formula; system; functional; remark; net spin on all the Ba atoms [electrons]; net spin on all the Hf atoms [electrons]; net spin on all the Nb atoms [electrons]; net spin on all the O atoms [electrons]
m-hafnium oxide; hafnium-site barium paired with hafnium-site niobium, charge state 0, total spin 1/2, approximate point group C1; DD-PBE0 on HSE06 geometries; this charge is never the stable one; 0.02; -0.03; 0.00; 1.00